Simulation summary

rhombohedral LaMgCu17 (R3m, rhombohedral) by r2SCAN -> volume 13.4 Å³/atom
orthorhombic Sr3Zn4Ga4 (Immm, orthorhombic) by r2SCAN -> volume 22.8 Å³/atom
cubic Pd4BiSb12 (Im-3, cubic) by r2SCAN+rVV10 -> volume 25.2 Å³/atom
trigonal CsCdAlCl6 (P312, trigonal) by r2SCAN+rVV10 -> volume 30.9 Å³/atom
tetragonal Cu3Al2Se6 (I-42d, tetragonal) by r2SCAN -> volume 22.2 Å³/atom
rhombohedral K2Na2ZnAs2 (R-3m, rhombohedral) by r2SCAN+rVV10 -> volume 31.3 Å³/atom
cubic C3H3LiMnO6 (P213, cubic) by r2SCAN+U+rVV10 -> volume 11.6 Å³/atom
V5Se8 (C2/m) by r2SCAN -> volume 20.3 Å³/atom
trigonal ordered Hf0.5Zr1.5PbC (P3m1, trigonal) by r2SCAN -> volume 18.5 Å³/atom
orthorhombic Na2PbSnS4 (Pmn21, orthorhombic) by r2SCAN+rVV10 -> volume 26.5 Å³/atom
SrLa2Fe3O9 (P21/c) by r2SCAN+U -> volume 11.9 Å³/atom
TiNiRhPt (Pmmm) by r2SCAN -> volume 13.5 Å³/atom
HfZrInC (P-3m1) by r2SCAN -> volume 18.0 Å³/atom
hexagonal Hf4InC2Se (P-6m2, hexagonal) by r2SCAN -> volume 16.7 Å³/atom
tetragonal CaAgSn2 (I4/mmm, tetragonal) by r2SCAN -> volume 24.2 Å³/atom
cubic La6In2ON (Fm-3m, cubic) by r2SCAN+rVV10 -> volume 26.3 Å³/atom